With DFT-r2SCAN, we obtain for LaHfSbO6 [P-6c2, hexagonal] a volume of 14.5 Å³/atom.